| crystal | space group | case | theory | remark | result |
|---|---|---|---|---|---|
| (101)-oriented α-cristobalite SiO2 with a single-silanol surface concentration of 4.9 × 10¹⁴ cm⁻² | - | C atom (in C6H17HfN2; bonded to 3 H and N; 3.9 Å above the adsorbate-free surface's top heavy atom) of the adsorbed product of the step O-Hf(NEtMe)3* + H2 → O-HfH(NEtMe)2* + HNEtMe (earlier: Hf(NEtMe)4 binds at O-H and loses NEtMe as HNEtMe), θ = 0.61 nm⁻² | PBEsol ΔSCF on r2SCAN+rVV10 geometries | not checked against measurements; the product may have lower forms | core-level C 1s binding-energy shift (relative to C bonded to 3 H and N in gaseous Hf(NEtMe)4) -0.04 eV |
| In3AlAs4 | P-43m | interstitial Si, an ordered alloy | r2SCAN+rVV10 | the guest may have taken a host atom's site | distance from the Si atom to its nearest neighbour, As (charge +4) 2.37 Å |